Calculated properties

formula, space group, case, method, result
orthorhombic V₄C₃, "Cmmm, #65", "neutral vacancy on the vanadium sublattice (v(V)) (5-fold site), cell size N_atoms = 28", r2SCAN, density of states within about 0.4 eV of the Fermi level 0.528 states/eV per atom
Ta2Pd, Fmmm, "neutral Ta vacancy, 27-atom cell", optB86b-vdW, density of states within about 0.4 eV of the Fermi level 0.787 states/eV per atom
hexagonal HfNiP, "P6̄m2, #187", -, MS1, density of states within about 0.4 eV of the Fermi level 0.472 states/eV per atom
rhombohedral Ta₇Ni₆, "R3̄m, #166", -, r2SCAN, density of states within about 0.4 eV of the Fermi level 0.889 states/eV per atom
monoclinic MoCrAs₄, "Cm, #8", -, HSEsol, density of states within about 0.4 eV of the Fermi level 0.169 states/eV per atom
rhombohedral Be₁₇Hf₂, "R3̄m, #166", "neutral vacancy on the hafnium sublattice (V(Hf)), cell size N_atoms = 38", LDA, density of states within about 0.4 eV of the Fermi level 0.171 states/eV per atom
monoclinic SrCaMg₅Ag, "Pm, #6", -, MS1, density of states within about 0.4 eV of the Fermi level 0.515 states/eV per atom
trigonal Ba₃Ti₂MoO₉, "P3̄m1, #164", -, r2SCAN, density of states within about 0.4 eV of the Fermi level 0.287 states/eV per atom
tetragonal NbRh₃In₂, "P4/mmm, #123", -, r2SCAN, density of states within about 0.4 eV of the Fermi level 0.531 states/eV per atom; shear modulus (Hill average) 72.93 GPa; Young's modulus (Hill average) 193.8 GPa; elastic constant C11 273.3 GPa; elastic constant C12 131.8 GPa; elastic constant C13 158.1 GPa
ScPt5Pd2, C2/m, -, LDA, density of states within about 0.4 eV of the Fermi level 0.921 states/eV per atom
Sc4Ir7Ge6, Im-3m, "Si substituting for Ge, 1 in 12", r2SCAN, density of states within about 0.4 eV of the Fermi level 0.372 states/eV per atom
Ti4TaNb3Ru8, R-3m, -, r2SCAN, density of states within about 0.4 eV of the Fermi level 1.063 states/eV per atom
LaAu5Ga2Sn, P4/mmm, "neutral Au vacancy (8-fold site), 36-atom cell", AM05, density of states within about 0.4 eV of the Fermi level 0.397 states/eV per atom
monoclinic Ni₃PdTi₄, "Cm, #8", -, r2SCAN, density of states within about 0.4 eV of the Fermi level 0.964 states/eV per atom
cubic TaNiSi, "F4̄3m, #216", -, r2SCAN, density of states within about 0.4 eV of the Fermi level 0.712 states/eV per atom
rhombohedral Ta₂WB₆, "R3̄m, #166", -, WC, density of states within about 0.4 eV of the Fermi level 0.364 states/eV per atom; energy of mixing from TaB2 and WB2 in the P6/mmm structure 2.735 meV/atom
monoclinic In₅Sn₂Bi₅, "C2/m, #12", "germanium incorporated on the bismuth sublattice (Ge(Bi)) (12-fold site), 1 of 15 replaced", BEEF-vdW, density of states within about 0.4 eV of the Fermi level 0.524 states/eV per atom
A15 Cr₃Pt, "Pm3̄n, #223", "rhenium incorporated on the platinum sublattice (Re(Pt)), doped with 12.5% rhenium", r2SCAN, density of states within about 0.4 eV of the Fermi level 1.246 states/eV per atom
Ti5Se4, I4/m, "Br substituting for Se, 1 in 12", HSE06, density of states within about 0.4 eV of the Fermi level 0.512 states/eV per atom
monoclinic MnCo₄Ni₂, "Cm, #8", -, r2SCAN, density of states within about 0.4 eV of the Fermi level 0.960 states/eV per atom; spin polarisation near the Fermi level -68.74 %; largest spin moment on one atom 3.431 μB
orthorhombic NbW₃S₂Se₆, "Imm2, #44", "neutral vacancy on the tungsten sublattice (V(W)) (next to 6 Se), cell size N_atoms = 24", HSE06, density of states within about 0.4 eV of the Fermi level 0.304 states/eV per atom
orthorhombic TaNb₂WP₄, "Pmm2, #25", "hafnium incorporated on the niobium sublattice (Hf(Nb)) (site 2 of 2), 1 of 8 replaced", r2SCAN, density of states within about 0.4 eV of the Fermi level 0.299 states/eV per atom
rock-salt titanium carbide, -, "lutetium incorporated on the titanium sublattice (Lu(Ti)), 1 of 16 replaced", HSE06, density of states within about 0.4 eV of the Fermi level 0.114 states/eV per atom
tetragonal LaRu₂Si₂N, "I4/mmm, #139", -, HSE06, density of states within about 0.4 eV of the Fermi level 0.172 states/eV per atom; shear modulus (Hill average) 70.64 GPa; Young's modulus (Hill average) 188.4 GPa; elastic constant C11 273.4 GPa; elastic constant C12 129.8 GPa; elastic constant C13 154.5 GPa
rhombohedral SmCsSe₂, "R3̄m, #166", -, r2SCAN, density of states within about 0.4 eV of the Fermi level 1.025 states/eV per atom; spin polarisation near the Fermi level 96.49 %; largest spin moment on one atom 5.282 μB
tetragonal UPd₅Al₂, "I4/mmm, #139", -, PBEsol+SOC, "density of states within about 0.4 eV of the Fermi level 0.903 states/eV per atom; largest spin moment on one atom 1.600 μB; largest orbital moment on one atom, in size 2.556 μB"
La2Co2Si, R-3m, "neutral Si vacancy, 35-atom cell", HSE06, density of states within about 0.4 eV of the Fermi level 0.745 states/eV per atom
rhombohedral Ti₃Pd₂Al₂, "R3̄m, #166", -, r²SCAN+D3(BJ), density of states within about 0.4 eV of the Fermi level 0.520 states/eV per atom; spin polarisation near the Fermi level 24.97 %; largest spin moment on one atom 1.290 μB
A15 Cr₃Ge, -, -, LDA, density of states within about 0.4 eV of the Fermi level 0.733 states/eV per atom
trigonal PtTiNb₂S₈, "P3m1, #156", -, GFN1-xTB (tight binding), density of states within about 0.4 eV of the Fermi level 0.833 states/eV per atom
orthorhombic Mo₃ReS₄Se₄, "Pmm2, #25", -, HISS, density of states within about 0.4 eV of the Fermi level 0.169 states/eV per atom
hexagonal niobium diselenide, "P6₃/mmc, #194", -, r²SCAN+rVV10, density of states within about 0.4 eV of the Fermi level 0.602 states/eV per atom